## (010) Ba2ThAg2Se5 surface (C2/m, No. 12), 8.7 Å thick film
HISS results
electron affinity: 2.90 eV

## (11-20) MgCu2Se2 surface (R-3m, No. 166), 15.7 Å thick film
DFT (PBEsol) results
electron affinity: 4.35 eV